Fe$_\text{Zn}$ (site 5 of 5) in CdZn$_5$S$_2$Se$_4$ (P1) (substituted fraction x = 1/10) was studied in r²SCAN, where its length of lattice vector a equals 3.992 Å, its b-axis lattice constant equals 6.940 Å, its lattice constant c equals 10.55 Å, its avg. dopant–NN distance (4 neighbors) equals 2.433 Å and its relative variation of the volume per atom equals 0.100 %.

Within PBEsol, N$_\text{O}$ (site 4 of 5) in Na$_2$H$_4$NiSe$_2$O$_{10}$ (P-1) (substituted fraction x = 1/20) is found to have a theoretical electronic gap between occupied and empty levels of 0.200 eV.

Within r²SCAN, neutral V$_\text{As}$ (site 1 of 2) in Ga$_2$Al$_2$As$_3$Sb (Cmm2) (cell size N$_{atoms}$ = 32) is found to have an average outward displacement of the defect's nearest neighbors of -0.304 Å and a maximum change in position of a host atom of 0.603 Å.

Within r²SCAN, neutral Ti$_\text{Mo}$ in Ti$_4$NbMo$_3$C$_4$ (R3m) (cell size N$_{atoms}$ = 24) is found to have an average outward displacement of the defect's nearest neighbors of -0.007 Å and a maximum change in position of a host atom of 0.036 Å.